Calculated properties

GGA-PBEsol predicts that Pb2ZrHfSe6 (space group Cm) (remark: doubtful) has a lattice constant a of 12.79 Å.
optB88-vdW+U predicts that MgZnSi2O6 (space group R3) has an electron effective mass of 0.40 electron masses.
GGA-PBE gives HfZrTiSiO8 (space group I-4m2, #119) (biaxial ε_∥ = +0.8%, (001) plane) a lattice constant a of 6.798 Å, a lattice constant c of 6.182 Å, a density of 5.507 g/cm³, a mean distance to the nearest neighbour of 1.799 Å, a shortest distance from Ti to its first shell of neighbours of 1.804 Å and a longest distance from Ti to its first shell of neighbours of 1.804 Å.
GGA-PBE gives TiWSi4 (space group Amm2) (+0.8% biaxial strain in the (001) plane) a lattice constant a of 3.925 Å, a lattice constant b of 3.408 Å, a lattice constant c of 12.83 Å, a density of 6.656 g/cm³, a mean distance to the nearest neighbour of 2.581 Å and a shortest distance from Ti to its first shell of neighbours of 2.652 Å.